Simulation summary

1. HfZrCu (I4mm): GGA-PBEsol density of states within about 0.2 eV of the Fermi energy 0.552 states/eV per atom, mean Fermi speed 3.961 10⁵ m/s, isotropic shear modulus μ (Hill approximation) 55.32 GPa, Hill-averaged Young's modulus 144.6 GPa, single-crystal elastic constant C11 202.9 GPa, single-crystal elastic constant C12 73.29 GPa
2. orthorhombic LuO$_3$Y (Pnma, no. 62), biaxially strained by +4.5% in the (001) plane: HSE06 hybrid DFT calculated band gap E$_g$ 5.67 eV
3. monoclinic Ag$_3$Co$_3$S$_5$Se (Cm, no. 8): r2SCAN meta-GGA ΔE$_f$ -0.40 eV atom⁻¹
4. tetragonal Cl$_2$Cs$_2$F$_4$S (I4/m, no. 87): AM05 m$_h$* (harmonic average over directions) 4.053 m0